Computed values

AM05 gives substitutional lead on the magnesium site in MgCu5 (F-43m, #216) (1 out of 4) a DOS within ~0.4 eV of EF of 0.348 states/eV per atom.